Simulation summary

compound  symmetry  case  method  remark  result
gold copper manganese antimonide (AuCuMn2Sb2)  Cm  +1% axial strain in the [001] direction  DFT-PBE  -  volume 21 Å³ per atom
osmium tin oxide (OsSnO)  Pmn2_1  (001)-plane biaxial strain: +1.2%  DFT-PBEsol  -  volume 15 Å³ per atom
indium gallium arsenide (In3Ga4As7)  R3m  -  PET-OMAD-S (machine-learned potential)  -  formation energy -0.2 eV per atom
LiCa4GaAs4  Cm  +0.8% uniaxial strain along [001]  DFT-PBE  -  volume 25 Å³ per atom
YbPd2Pb2 intermetallic  I4/mmm  -  DFT-PBEsol  -  lowest optical phonon at the zone centre (negative if imaginary) -60.71 cm⁻¹
ZrPtS2Se2  -  sheet, +4.5% uniaxial strain along a shortest lattice vector  DFT-r2SCAN  -  lattice constant a 3.841 Å; lattice constant b 6.037 Å; mean distance to the nearest neighbour 2.474 Å; height between the outermost atoms 3.126 Å; shortest distance from S to its first shell of neighbours 2.421 Å; longest distance from S to its first shell of neighbours 2.609 Å
lanthanum iron cobalt silicide (La2FeCoSi2)  P-4m2  -  WC  doubtful: the average over energy may be far from the value at the Fermi level itself, and can even change the other way  density of states within about 0.2 eV of the Fermi level 0.488 states/eV per atom
hafnium tin sulfide (HfSn3S8)  R-3m  (0001)-plane biaxial strain: +1%  DFT-r2SCAN  -  electron effective mass 0.42 electron masses